Calculated properties

formula & symmetry & case & functional & remark & result \\
\hline
RhAl (rhodium aluminide) & Pm$\bar{3}$m & point defect $\mathrm{V_{Rh}}$ & r2SCAN + dilute-defect thermodynamics with r2SCAN vibrations & this method missed its lab check on diffusion in compounds & log10 of the equilibrium defect concentration per lattice site at 400 °C in the stoichiometric crystal -7.7; log₁₀ of the thermal-equilibrium defect concentration per lattice site at 400 °C for an 0.2 at.% Al excess -2.4; log₁₀ of the thermal-equilibrium defect concentration per lattice site at 400 °C for an 0.2 at.% Rh excess -13.1 \\
Al$_{3}$Ti (titanium trialuminide) & I4/mmm & point defect $\mathrm{V_{Al}}$, site of multiplicity 2 and symmetry 4/mmm, D022 structure & PBEsol + dilute-defect thermodynamics with r2SCAN vibrations & the same calculation in r2SCAN missed its lab check on diffusion in compounds & log10 of the equilibrium defect concentration per lattice site at 400 °C in the stoichiometric crystal -17.2; log₁₀ of the thermal-equilibrium defect concentration per lattice site at 400 °C for an 0.2 at.% Al excess -18.9; log₁₀ of the thermal-equilibrium defect concentration per lattice site at 400 °C for an 0.2 at.% Ti excess -15.6 \\
RhSi (rhodium silicide) & Pnma & point defect $\mathrm{Rh_{Si}}$ & RPBE + dilute-defect thermodynamics with r2SCAN vibrations & not checked against measurements & log10 of the equilibrium defect concentration per lattice site at 400 °C in the stoichiometric crystal -20.6; log₁₀ of the thermal-equilibrium defect concentration per lattice site at 400 °C for an 0.2 at.% Rh excess -2.7; log₁₀ of the thermal-equilibrium defect concentration per lattice site at 400 °C for an 0.2 at.% Si excess -36.1 \\
Ni5Al3 & Cmmm & Ni on Al's site, site of multiplicity 2 and symmetry mmm, with the a axis shorter than b & RPBE + dilute-defect thermodynamics with r2SCAN vibrations & not checked against measurements & log10 of the equilibrium defect concentration per lattice site at 400 °C in the stoichiometric crystal -3.8; log₁₀ of the thermal-equilibrium defect concentration per lattice site at 400 °C for an 0.2 at.% Al excess -4.9; log₁₀ of the thermal-equilibrium defect concentration per lattice site at 400 °C for an 0.2 at.% Ni excess -2.7 \\
Al$_{3}$Zr (zirconium trialuminide) & I4/mmm & point defect $\mathrm{Zr_{i}}$, in an open site, not as a dumbbell, lowest such form found, D023 structure & RPBE + dilute-defect thermodynamics with r2SCAN vibrations & not checked against measurements & log10 of the equilibrium defect concentration per lattice site at 400 °C in the stoichiometric crystal -25.3; log₁₀ of the thermal-equilibrium defect concentration per lattice site at 400 °C for an 0.2 at.% Al excess -32.5; log₁₀ of the thermal-equilibrium defect concentration per lattice site at 400 °C for an 0.2 at.% Zr excess -19.5 \\
Zr4Al3 & P6/mmm & interstitial Zr, in an open site, not as a dumbbell, lowest such form found & PBEsol + dilute-defect thermodynamics with r2SCAN vibrations & not checked against measurements & log10 of the equilibrium defect concentration per lattice site at 400 °C in the stoichiometric crystal -32.2; log₁₀ of the thermal-equilibrium defect concentration per lattice site at 400 °C for an 0.2 at.% Al excess -35.1; log₁₀ of the thermal-equilibrium defect concentration per lattice site at 400 °C for an 0.2 at.% Zr excess -29.2 \\